{"compound": "NiSnTeO6", "space_group": "No. 163", "method": "r2SCAN+U shifted to the HSE06 gap", "n_o(589 nm)": 2.12, "RI at 589 nm (along c)": 2.06}